Simulation summary

We ran PET-MAD-S 1.6 (machine-learned potential) on δ-WN (ε<sub>biax</sub> = +3% in the (0001) plane, all other strains zero) and found that its energy relative to the unstrained cell is 38.47 meV/atom and its mean in-plane stress, positive in tension is 18.59 GPa.

We ran r²SCAN on YIn2N3 (C2/c) (-4.5% biaxial strain in the (001) plane) and found that its lattice constant a is 5.486 Å, its lattice constant b is 9.674 Å, its lattice constant c is 5.914 Å, its density is 7.995 g/cm³, its mean distance to the nearest neighbour is 2.280 Å and its shortest distance from Y to its first shell of neighbours is 2.326 Å.

We ran r²SCAN on Li5CrSi2O8 (C2) and found that its net magnetic moment is 0.19 μB/atom.

When trigonal ZrSiC<sub>2</sub> (P3m1, no. 156) is calculated with MACE-MPA-0 (machine-learned potential), the formation energy is 0.02 eV/atom.

We ran r²SCAN+D4 on bismoclite (BiOCl) (-1% uniaxial deformation along [001]) and found that its energy relative to the unstrained cell is 0.344 meV/atom and its uniaxial stress, positive in tension is -0.419 GPa.

We ran GW (G0W0@PBE) on cubic rubidium aluminum oxide (RbAlO<sub>2</sub>) (Fd-3m, no. 227) and found that its calculated band gap is 5.74 eV.

We ran GGA-PBEsol on orthorhombic zirconium molybdenum phosphide (ZrMoP<sub>2</sub>) (Imm2, no. 44) (under uniaxial strain of +1.5% in the [001] direction, other dimensions fixed) and found that its density of states within about 0.2 eV of the Fermi level is 0.295 states/eV per atom, its energy relative to the unstrained cell is 2.659 meV/atom and its uniaxial stress, positive in tension is 3.767 GPa.

When monoclinic barium iron oxide (Ba<sub>4</sub>Fe<sub>2</sub>O<sub>7</sub>) (P2<sub>1</sub>/c, no. 14) is calculated with r²SCAN, the largest spin moment on one atom is 3.890 μB.

We ran LDA on rhombohedral Ga<sub>3</sub>SbTe<sub>6</sub> (R3m, no. 160) and found that its density of states within about 0.2 eV of the Fermi level is 0.401 states/eV per atom.

When HfZrPdP (P21/m) is calculated with GGA-PBEsol, the density of states within about 0.2 eV of the Fermi level is 0.681 states/eV per atom.

We ran LDA on orthorhombic strontium hafnium titanium oxide (Sr<sub>3</sub>HfTi<sub>2</sub>O<sub>9</sub>) (Cmmm, no. 65) (at 2 gigapascals) and found that its calculated smallest direct gap is 2.492 eV.

When LuInN2 (P4/mmm) is calculated with GGA-PBE, the lowest optical phonon at the zone centre (negative if imaginary) is 102.8 cm⁻¹.